Computed values

At the SevenNet-0 (machine-learned potential) level, Sc3CoAu2 in P4/mmm shows a shear modulus (Hill average) of 18.13 GPa, a Young's modulus (Hill average) of 51.45 GPa, an elastic constant C11 of 124.8 GPa, an elastic constant C12 of 87.99 GPa, an elastic constant C13 of 100.1 GPa and an elastic constant C33 of 125.2 GPa.
According to PET-OMAD-S (machine-learned potential), CuPdLa₂ in Amm2, #38 (remark: doubtful: it relaxed to a cell whose proportions differ from the given one's by over 8%) has a shear modulus (Hill average) of 28.95 GPa, a Young's modulus (Hill average) of 74.84 GPa, a Poisson's ratio (Hill average) of 0.292, a longitudinal speed of sound in a polycrystal of 3.572 km/s, a transverse speed of sound in a polycrystal of 1.935 km/s and an elastic Debye temperature of 222.8 K.
At the PET-MAD-S 1.6 (machine-learned potential) level, SnInNaF₆ in P312, #149 shows a shear modulus (Hill average) of 6.35 GPa, a Young's modulus (Hill average) of 17.54 GPa, an elastic constant C11 of 40.19 GPa, an elastic constant C12 of 28.39 GPa, an elastic constant C13 of 18.24 GPa and an elastic constant C33 of 25.53 GPa.
At the MACE-MPA-0 (machine-learned potential) level, Sc₃CdO in Pm-3m, #221 shows a shear modulus (Hill average) of 70.26 GPa, a Young's modulus (Hill average) of 168.5 GPa, an elastic constant C11 of 158.0 GPa, an elastic constant C12 of 60.91 GPa, an elastic constant C44 of 90.01 GPa and a Poisson's ratio (Hill average) of 0.199.
At the PET-OMat-S (machine-learned potential) level, AlCuAg₂ in P2/m, #10 shows a shear modulus (Hill average) of 28.37 GPa, a Young's modulus (Hill average) of 77.99 GPa, a Poisson's ratio (Hill average) of 0.375, a longitudinal speed of sound in a polycrystal of 4.179 km/s, a transverse speed of sound in a polycrystal of 1.871 km/s and an elastic Debye temperature of 251.0 K.
At the MACE-MPA-0 (machine-learned potential) level, Ga₃Ru₄Zr in P4/mmm, #123 shows a shear modulus (Hill average) of 92.40 GPa, a Young's modulus (Hill average) of 240.1 GPa, an elastic constant C11 of 302.7 GPa, an elastic constant C12 of 135.6 GPa, an elastic constant C13 of 140.4 GPa and an elastic constant C33 of 362.3 GPa.
At the PET-OMat-S (machine-learned potential) level, PbBe₂SiP₄ in I-4, #82 shows a shear modulus (Hill average) of 48.18 GPa, a Young's modulus (Hill average) of 119.0 GPa, an elastic constant C11 of 122.1 GPa, an elastic constant C12 of 50.51 GPa, an elastic constant C13 of 52.39 GPa and an elastic constant C33 of 119.8 GPa.
At the Stillinger-Weber (force field) level, ordered HgS₀.₄Se₀.₆ in Imm2, #44 shows a shear modulus (Hill average) of 20.76 GPa, a Young's modulus (Hill average) of 55.62 GPa, a Poisson's ratio (Hill average) of 0.339, a longitudinal speed of sound in a polycrystal of 3.256 km/s, a transverse speed of sound in a polycrystal of 1.606 km/s and an elastic Debye temperature of 179.2 K.
According to PET-OMAD-S (machine-learned potential), Ru3PdAl4 in Im-3m has a shear modulus (Hill average) of 106.0 GPa, a Young's modulus (Hill average) of 269.3 GPa, a highest zone-centre vibration of the computed cell of 346.0 cm⁻¹, an energy of mixing from PdAl and RuAl in the Pm-3m structure of -61.47 meV/atom, a Poisson's ratio (Hill average) of 0.270 and a longitudinal speed of sound in a polycrystal of 6.443 km/s.
At the GGA-PBEsol level, SnCu₂MgTe₄ in I-42m, #121 shows a shear modulus (Hill average) of 17.87 GPa, a Young's modulus (Hill average) of 47.80 GPa, an elastic constant C11 of 63.09 GPa, an elastic constant C12 of 42.18 GPa, an elastic constant C13 of 41.34 GPa and an elastic constant C33 of 65.89 GPa.
According to PET-OMAD-S (machine-learned potential), Zn₂PtZr in F-43m, #216 has a shear modulus (Hill average) of 27.09 GPa, a Young's modulus (Hill average) of 76.55 GPa, an elastic constant C11 of 157.0 GPa, an elastic constant C12 of 141.1 GPa, an elastic constant C44 of 57.62 GPa and a Poisson's ratio (Hill average) of 0.413.
At the GGA-PBEsol level, InTl₃K₂I₆ in C2, #5 shows a shear modulus (Hill average) of 6.53 GPa, a Young's modulus (Hill average) of 17.23 GPa, a Poisson's ratio (Hill average) of 0.320, a longitudinal speed of sound in a polycrystal of 2.167 km/s and a transverse speed of sound in a polycrystal of 1.115 km/s.
At the SevenNet-l3i5 (machine-learned potential) level, AlLa2 in C2/c (remark: doubtful: it relaxed to a cell whose proportions differ from the given one's by over 8%) shows a shear modulus (Hill average) of 10.06 GPa, a Young's modulus (Hill average) of 27.97 GPa, a Poisson's ratio (Hill average) of 0.391, a longitudinal speed of sound in a polycrystal of 3.127 km/s, a transverse speed of sound in a polycrystal of 1.323 km/s and an elastic Debye temperature of 144.3 K.
At the PET-OMAD-S (machine-learned potential) level, SnPd₂SrP in I4mm, #107 shows a shear modulus (Hill average) of 32.20 GPa, a Young's modulus (Hill average) of 85.72 GPa, an elastic constant C11 of 135.7 GPa, an elastic constant C12 of 41.14 GPa, an elastic constant C13 of 72.43 GPa and an elastic constant C33 of 119.9 GPa.
At the GGA-PBEsol level, TiSiO₄ (titanium orthosilicate) in C222₁, #20 shows a shear modulus (Hill average) of 25.91 GPa, a Young's modulus (Hill average) of 72.10 GPa, a Poisson's ratio (Hill average) of 0.391, a longitudinal speed of sound in a polycrystal of 8.765 km/s and a transverse speed of sound in a polycrystal of 3.707 km/s.
At the PET-OMAD-S (machine-learned potential) level, anti-NiAs-type rhodium monoboride shows a shear modulus (Hill average) of 124.2 GPa, a Young's modulus (Hill average) of 325.9 GPa, an elastic constant C11 of 465.9 GPa, an elastic constant C12 of 225.5 GPa, an elastic constant C13 of 212.7 GPa and an elastic constant C33 of 387.0 GPa.
According to SevenNet-l3i5 (machine-learned potential), Bi₂Al₅AsSe₃ in Pmm2, #25 has a shear modulus (Hill average) of 11.32 GPa, a Young's modulus (Hill average) of 29.93 GPa, a highest zone-centre vibration of the computed cell of 389.7 cm⁻¹, an energy of mixing from Al5As3Se3 and Al5Bi3Se3 in the Pmm2 structure of 37.41 meV/atom, a Poisson's ratio (Hill average) of 0.322 and a longitudinal speed of sound in a polycrystal of 3.143 km/s.
At the PET-OMat-S (machine-learned potential) level, AlVTi₂N₂ in Imm2, #44 shows a shear modulus (Hill average) of 72.86 GPa, a Young's modulus (Hill average) of 190.5 GPa, a Poisson's ratio (Hill average) of 0.307, a longitudinal speed of sound in a polycrystal of 7.455 km/s, a transverse speed of sound in a polycrystal of 3.931 km/s and an elastic Debye temperature of 574.1 K.
According to LDA, CsBiSTe in R3m has a shear modulus (Hill average) of 19.48 GPa, a Young's modulus (Hill average) of 49.75 GPa, an elastic constant C11 of 62.85 GPa, an elastic constant C12 of 19.16 GPa and an elastic constant C13 of 26.77 GPa.
According to GGA-PBEsol, Zn₂Pb₂STe₂Se in Pm, #6 has a shear modulus (Hill average) of 12.87 GPa, a Young's modulus (Hill average) of 34.55 GPa, a Poisson's ratio (Hill average) of 0.342, a longitudinal speed of sound in a polycrystal of 2.813 km/s and a transverse speed of sound in a polycrystal of 1.378 km/s.
At the PET-OMat-S (machine-learned potential) level, Ni₂MgCa₂ in Immm, #71 shows a shear modulus (Hill average) of 25.05 GPa, a Young's modulus (Hill average) of 64.37 GPa, a Poisson's ratio (Hill average) of 0.285, a longitudinal speed of sound in a polycrystal of 4.860 km/s, a transverse speed of sound in a polycrystal of 2.665 km/s and an elastic Debye temperature of 321.2 K.
According to Stillinger-Weber (force field), Hg₂ZnTe₃ in I-4m2, #119 has a shear modulus (Hill average) of 15.85 GPa, a Young's modulus (Hill average) of 42.62 GPa, an elastic constant C11 of 72.33 GPa, an elastic constant C12 of 29.73 GPa, an elastic constant C13 of 36.44 GPa and an elastic constant C33 of 61.08 GPa.
At the MACE-MPA-0 (machine-learned potential) level, SnNi₄Ag in F-43m, #216 shows a shear modulus (Hill average) of 42.80 GPa, a Young's modulus (Hill average) of 116.0 GPa, an elastic constant C11 of 178.4 GPa, an elastic constant C12 of 111.3 GPa, an elastic constant C44 of 50.39 GPa and a Poisson's ratio (Hill average) of 0.355.
According to GGA-PBEsol, ordered InP₀.₅Sb₀.₅ in I-42d, #122 has a shear modulus (Hill average) of 25.52 GPa, a Young's modulus (Hill average) of 65.97 GPa, an elastic constant C11 of 75.91 GPa, an elastic constant C12 of 41.30 GPa, an elastic constant C13 of 41.97 GPa and an elastic constant C33 of 74.41 GPa.